DFT results

[GW (G0W0@r²SCAN)] CoNaRb2F6 (Immm): theoretical minimum direct band gap = 4.22 eV, theoretical E_g (with SOC) = 4.21 eV, QP renormalization factor Z_VBM = 0.70, Z(CBM) = 0.70
[HSE06] UBiRb2Te4 (P2/m): theoretical minimum direct band gap = 1.20 eV
[r²SCAN] Y2ErDyN4 (P2/m) (remark: 4f levels left out): theoretical minimum direct band gap = 0.49 eV
[HSE06] BaNaClF2 (P4mm): theoretical minimum direct band gap = 7.01 eV, theoretical E_g (with SOC) = 6.94 eV
[HSE06] Ru2NbAl (Fm-3m): theoretical minimum direct band gap = 0.34 eV, theoretical E_g (with SOC) = 0.18 eV, theoretical smallest direct gap including spin–orbit coupling (SOC) = 0.34 eV
[HSE06] AcYCs2S4 (P2/m): theoretical minimum direct band gap = 3.24 eV, theoretical E_g (with SOC) = 3.17 eV, theoretical smallest direct gap including spin–orbit coupling (SOC) = 3.17 eV
[HSE06] BaCu2As2O8 (P-1): theoretical minimum direct band gap = 4.08 eV
[HSE06] C20H10O18Sm2 (P-1) (remark: 4f levels left out): theoretical minimum direct band gap = 3.81 eV
[HSE06] CsYB4H16 (I41/a): theoretical minimum direct band gap = 7.42 eV, theoretical E_g (with SOC) = 7.40 eV
[HSE06] PuHgCuO5 (C2/c): theoretical minimum direct band gap = 2.40 eV
[HSE06] lead nickelate (R3c): theoretical minimum direct band gap = 1.19 eV, theoretical E_g (with SOC) = 1.03 eV
[HSE06] sodium trititanate (P21/m): theoretical minimum direct band gap = 4.85 eV, theoretical E_g (with SOC) = 4.81 eV; vs lab value: optical gap 3.7 eV (pristine, undoped, UV-vis diffuse reflectance)
[HSE06] LiFePO4 (Cmcm): theoretical minimum direct band gap = 4.27 eV
[r²SCAN+U] WVCeKO6 (Cm): theoretical minimum direct band gap = 0.84 eV, theoretical E_g (with SOC) = 0.64 eV
[HSE06] Ca2Cu(PO4)2 (C2/m): theoretical minimum direct band gap = 4.28 eV
[r²SCAN] LiSrP3O9 (P-1): theoretical minimum direct band gap = 6.48 eV